First-principles data

Formula  Space group  Case  Method  Result
PdSbTe  P213  spin-orbit: if heavy  the Boltzmann equation for a metal (on r2SCAN's electron-phonon coupling, with PBEsol's spin-orbit correction)  phonon-limited electrical resistivity at 300 K (r2SCAN, including any spin-orbit correction) 32.46 micro-ohm cm; lowest principal resistivity ρ_min at 300 K (phonon scattering only) 32.46 micro-ohm cm; electrical resistivity anisotropy ratio (max/min) 1.00; electron MFP at 300 K (r²SCAN, incl. SOC correction if any) 7.3 nm; τ_Drude (300 K, r2SCAN, SOC-corrected where applicable) 11.7 fs; r2SCAN resistivity of a square wire of width 8 nm at 300 K, including any spin-orbit correction 65.2 micro-ohm cm
hafnium carbide (Hf6C)  R-3  spin-orbit: if heavy  the Boltzmann equation for a metal (on r2SCAN's electron-phonon coupling, with PBEsol's spin-orbit correction)  phonon-limited electrical resistivity at 300 K (r2SCAN, including any spin-orbit correction) 122.62 micro-ohm cm; lowest principal resistivity ρ_min at 300 K (phonon scattering only) 80.99 micro-ohm cm; electrical resistivity anisotropy ratio (max/min) 2.04; electron MFP at 300 K (r²SCAN, incl. SOC correction if any) 3.6 nm; τ_Drude (300 K, r2SCAN, SOC-corrected where applicable) 13.7 fs; r2SCAN resistivity of a square wire of width 8 nm at 300 K, including any spin-orbit correction 107.2 micro-ohm cm
intermetallic TiW7  R-3m  spin-orbit: if heavy  the Boltzmann equation for a metal (on r2SCAN's electron-phonon coupling, with PBEsol's spin-orbit correction)  phonon-limited electrical resistivity at 300 K (r2SCAN, including any spin-orbit correction) 6.59 micro-ohm cm; lowest principal resistivity ρ_min at 300 K (phonon scattering only) 6.37 micro-ohm cm; electrical resistivity anisotropy ratio (max/min) 1.05; electron MFP at 300 K (r²SCAN, incl. SOC correction if any) 19.0 nm; τ_Drude (300 K, r2SCAN, SOC-corrected where applicable) 22.5 fs; r2SCAN resistivity of a square wire of width 8 nm at 300 K, including any spin-orbit correction 16.9 micro-ohm cm
Ti6ON2  P-31m  spin-orbit: if heavy  phonons alone in r2SCAN, at 300 K  phonon-limited electrical resistivity at 300 K (r2SCAN, including any spin-orbit correction) 97.15 micro-ohm cm; electron MFP at 300 K (r²SCAN, incl. SOC correction if any) 1.8 nm
intermetallic NaPt5Be4  Pmmm  spin-orbit: if heavy  the Boltzmann equation for a metal (on r2SCAN's electron-phonon coupling, with PBEsol's spin-orbit correction)  phonon-limited electrical resistivity at 300 K (r2SCAN, including any spin-orbit correction) 12.12 micro-ohm cm; lowest principal resistivity ρ_min at 300 K (phonon scattering only) 8.75 micro-ohm cm; electrical resistivity anisotropy ratio (max/min) 5.40; electron MFP at 300 K (r²SCAN, incl. SOC correction if any) 11.2 nm; τ_Drude (300 K, r2SCAN, SOC-corrected where applicable) 12.7 fs; r2SCAN resistivity of a square wire of width 8 nm at 300 K, including any spin-orbit correction 17.4 micro-ohm cm
titanium niobium carbide (TiNb4C4)  C2/m  spin-orbit: if heavy  phonons alone in r2SCAN, at 300 K  phonon-limited electrical resistivity at 300 K (r2SCAN, including any spin-orbit correction) 21.77 micro-ohm cm; electron MFP at 300 K (r²SCAN, incl. SOC correction if any) 8.8 nm
scandium bismuth selenide (Sc4Bi3Se)  P-6m2  spin-orbit: if heavy  the Boltzmann equation for a metal (on r2SCAN's electron-phonon coupling, with PBEsol's spin-orbit correction)  phonon-limited electrical resistivity at 300 K (r2SCAN, including any spin-orbit correction) 47.48 micro-ohm cm; phonon-limited resistivity at 300 K along the most conductive direction (r2SCAN, with any spin-orbit correction) 40.90 micro-ohm cm; r2SCAN electrical resistivity anisotropy ratio (max/min, including any SOC correction) 1.71; electron MFP at 300 K (r²SCAN, incl. SOC correction if any) 7.7 nm; τ_Drude (300 K, r2SCAN, SOC-corrected where applicable) 18.8 fs; r2SCAN resistivity of a square wire of width 8 nm at 300 K, including any spin-orbit correction 63.6 micro-ohm cm
yttrium carbide (Y3C)  C2/m  spin-orbit: if heavy  phonons alone in r2SCAN, at 300 K  phonon-limited electrical resistivity at 300 K (r2SCAN, including any spin-orbit correction) 152.88 micro-ohm cm; electron MFP at 300 K (r²SCAN, incl. SOC correction if any) 1.6 nm